Simulation summary

DFT (r2SCAN) run on α-Ge3N4, +2% biaxial strain in the (0001) plane, other dimensions held finished: ⟨dNN⟩ = 1.854 angstrom, shortest bond length from Ge to its first coordination sphere = 1.846 angstrom, longest Ge–X distance (X = first-shell neighbor) = 1.870 angstrom
vdW-DF run on MoZrN2 [P4/mmm, #123] finished: density of electronic states g(E) within roughly 0.2 eV on either side of the Fermi level = 0.699 states/eV per atom, average vF = 4.415 10⁵ m/s
DFT (PBE) run on HfZrTiSiO8 [P2, #3], +2% biaxial strain in the (100) plane (remark: doubtful) finished: average electron effective mass = 1.16 m0
MEAM (force field) run on MnCo3 [R-3m, #166], -1% biaxial strain in the (0001) plane finished: strain energy = 2.818 meV atom⁻¹, average of the two in-plane principal stresses (tension taken as positive) = -4.093 GPa